DFT results

bare (001) face of TiSi2 in the C54 structure versus a-SiO2 with an areal OH density of 4.1 nm⁻², initial uptake of (2,4-dimethylpentadienyl)(ethylcyclopentadienyl)ruthenium with no inhibitor, precursor partial pressure 10 Pa by transition-state theory on r²SCAN+rVV10 (no better than guessing on published processes) (remark: this method missed its lab check on sticking probabilities; first steps on ideal surfaces, not a film's selectivity; one patch of a glass that a learned potential made; the limits are for a further step that takes 1 s or no time; the slab has a lower form; this approach missed its lab check on selectivity; uptake on SiO2 is rough; uptake on TiSi2(001) may be too high) => lower limit of log10 of the uptake rate on TiSi2(001) over that on SiO2 (150 °C) 0.0, upper limit of log10 of the uptake rate on TiSi2(001) over that on SiO2 (150 °C) 7.8